PBEsol run on single layer of In2S3 adopting an α-In2Se3-type lattice, in a form with sixfold metals and the middle anion moved towards a lower metal, on the polar form's lattice (remark: not checked against measurements) finished: relative energy (polar phase set to zero) = -27.18 meV per 5-atom cell
LDA run on α-phase In2Se3 monolayer, in a form with sixfold metals and the middle anion moved towards a lower metal, on the polar form's lattice (remark: not checked against measurements) finished: relative energy (polar phase set to zero) = -16.89 meV per 5-atom cell
LDA run on an α-In2Se3-type monolayer of Ga2S3, at -4% biaxial strain, in a form that is polar, but stacked as AbBaC, on the polar form's lattice (remark: not checked against measurements) finished: relative energy (polar phase set to zero) = 17.17 meV per 5-atom cell